Calculated properties

r²SCAN+SOC predicts that the Mo-Pt compound MoPt in #123 has a DOS near EF (about ±0.2 eV) of 0.783 states/eV per atom.
r²SCAN+SOC predicts that the copper gallium sulfide Cu2Ga2S5 in #164 (using the Mn2Ga2S5 cell parameters) (remark: doubtful) has a DOS near EF (about ±0.2 eV) of 0.494 states/eV per atom.
HISS gives the W-Mo compound WMo2 in #2 (+3% (010) biaxial strain) a DOS near EF (about ±0.2 eV) of 0.361 states/eV per atom, a total energy per atom referenced to zero strain of 46.63 meV/atom and a mean in-plane stress (negative in compression) of 15.43 GPa.
PBEsol gives the strontium iron oxide Sr2Fe3O5 in #65 (using the Sr2Cu3O5 cell parameters) a DOS near EF (about ±0.2 eV) of 0.619 states/eV per atom, a spin polarization around the Fermi energy of -61.02 % and a max. atomic spin moment ms of 2.869 Bohr magnetons.
PBEsol gives the Al-Pd-Au compound AlPdAu6 in #139 (using the MgPdAu6 cell parameters) a DOS near EF (about ±0.2 eV) of 0.301 states/eV per atom.
PBEsol gives the Ba-Ga compound BaGa in #74 a DOS near EF (about ±0.2 eV) of 0.706 states/eV per atom, an avg. Fermi velocity vF of 4.039 10⁵ m/s, a direction-averaged Drude plasma frequency of 3.329 eV and a direction-averaged ρλ of 20.57 10⁻¹⁶ Ω m².
HSEsol predicts that Al4AsS3 in #139 ([001] axis strained uniaxially by +1.2%) has a DOS near EF (about ±0.2 eV) of 0.295 states/eV per atom, a total energy per atom referenced to zero strain of 1.114 meV/atom and an axial stress under uniaxial loading (tensile positive) of 1.642 GPa.
optB88-vdW gives the zirconium molybdenum sulfide ZrMoS4 in #6 a DOS near EF (about ±0.2 eV) of 0.661 states/eV per atom.
LDA (VWN) predicts that the niobium telluride Nb3Te2 in #139 (+2% (001) biaxial strain) has a DOS near EF (about ±0.2 eV) of 0.560 states/eV per atom.
HSE06 predicts that the Sc-Au-Sn compound ScAu2Sn in #123 has a DOS near EF (about ±0.2 eV) of 0.473 states/eV per atom, an avg. Fermi velocity vF of 7.140 10⁵ m/s, a Hill shear modulus of 34.18 GPa, a Hill-averaged Young's modulus of 92.53 GPa, an elastic constant C11 of 146.7 GPa and an elastic constant C12 of 79.92 GPa.
LDA gives BaCuNiGa in R3m (on the lattice of BaIrNiGa) a DOS near EF (about ±0.2 eV) of 0.689 states/eV per atom and an avg. Fermi velocity vF of 4.279 10⁵ m/s.
r²SCAN gives the Ta-Pd compound Ta5Pd in #65 a DOS near EF (about ±0.2 eV) of 0.832 states/eV per atom.
LDA predicts that molybdenum monocarbide in #63 (external pressure of 12 GPa) has a DOS near EF (about ±0.2 eV) of 0.449 states/eV per atom and an avg. Fermi velocity vF of 6.186 10⁵ m/s.
HSE06 predicts that the zirconium titanium niobium silicide ZrTiNb2Si2 in #99 has a DOS near EF (about ±0.2 eV) of 0.359 states/eV per atom, an elastic constant C11 of 188.1 GPa, an elastic constant C12 of 206.0 GPa, an elastic constant C13 of 81.50 GPa, an elastic constant C33 of 355.3 GPa and an elastic constant C44 of 90.44 GPa.
PBEsol+U gives Zr6CO2 in #162 a DOS near EF (about ±0.2 eV) of 0.925 states/eV per atom.
r²SCAN gives Ta2WRu in Fm-3m a DOS near EF (about ±0.2 eV) of 0.289 states/eV per atom and an avg. Fermi velocity vF of 4.696 10⁵ m/s.
r²SCAN+rVV10 predicts that Ni2CuAl3 in Cmmm (at 5 GPa) has a DOS near EF (about ±0.2 eV) of 0.250 states/eV per atom.
rev-vdW-DF2 predicts that the strontium copper indium germanide SrCuIn2Ge in #107 (using the SrAuIn2Ge cell parameters) has a DOS near EF (about ±0.2 eV) of 0.239 states/eV per atom.
HISS gives the Ir-Rh compound IrRh2 in #164 a DOS near EF (about ±0.2 eV) of 0.756 states/eV per atom and an avg. Fermi velocity vF of 7.295 10⁵ m/s.
PBEsol gives the ruthenium iridium oxide RuIrO4 in #65 a DOS near EF (about ±0.2 eV) of 0.467 states/eV per atom, a Hill shear modulus of 104.1 GPa, a Hill-averaged Young's modulus of 279.1 GPa, a direction-averaged Drude plasma frequency of 3.478 eV, a direction-averaged ρλ of 13.71 10⁻¹⁶ Ω m² and a ν_VRH of 0.341.
HSE06 predicts that the Pt-Cu-Al compound Pt3CuAl2 in #156 (+3.6% (0001) biaxial strain) has a DOS near EF (about ±0.2 eV) of 0.353 states/eV per atom, a total energy per atom referenced to zero strain of 25.40 meV/atom and a mean in-plane stress (negative in compression) of 6.783 GPa.
WC gives the Sr-Ag-Y compound SrAg2Y in #225 (using the SrMg2Y cell parameters) a DOS near EF (about ±0.2 eV) of 0.879 states/eV per atom and an avg. Fermi velocity vF of 4.810 10⁵ m/s.
r²SCAN predicts that the yttrium nickel carbide YNiC2 in #38 has a DOS near EF (about ±0.2 eV) of 0.284 states/eV per atom, an avg. Fermi velocity vF of 3.889 10⁵ m/s, a Hill shear modulus of 103.2 GPa, a Hill-averaged Young's modulus of 256.3 GPa, a ν_VRH of 0.242 and a longitudinal wave velocity of the polycrystalline aggregate of 7.185 km s⁻¹.
SOGGA gives η-Ti3N2 in #166 a DOS near EF (about ±0.2 eV) of 0.527 states/eV per atom.
HSE06 predicts that MnCo2Sn in Fm-3m (+3.38% shear strain between [110] and [001]) has a DOS near EF (about ±0.2 eV) of 0.567 states/eV per atom, a spin polarization around the Fermi energy of -60.60 % and a max. atomic spin moment ms of 4.086 Bohr magnetons. As measured, unstrained MnCo2Sn (L2_1, Fm-3m) has an ordered moment of 3.6 μB (for Mn).
LAK gives the Ni-Ta compound NiTa in #129 a DOS near EF (about ±0.2 eV) of 0.481 states/eV per atom and an avg. Fermi velocity vF of 4.376 10⁵ m/s.
AM05 gives the Mo-Pd-Ir compound Mo2Pd5Ir in #38 a DOS near EF (about ±0.2 eV) of 0.776 states/eV per atom.
SCAN gives ordered ScMg0.5Zn0.5 in #123 a DOS near EF (about ±0.2 eV) of 0.933 states/eV per atom.
HSE12s+SOC gives the Mo-Ru compound MoRu in #11 a DOS near EF (about ±0.2 eV) of 0.852 states/eV per atom.
LAK gives TiCu2Al in F-43m a DOS near EF (about ±0.2 eV) of 0.539 states/eV per atom and an avg. Fermi velocity vF of 3.639 10⁵ m/s.
mBEEF predicts that the lutetium tantalum nitride LuTaN2 in #194 has a DOS near EF (about ±0.2 eV) of 0.013 states/eV per atom.
HSE06 gives Mg3Cu2Ag3 in P-62m a DOS near EF (about ±0.2 eV) of 0.282 states/eV per atom.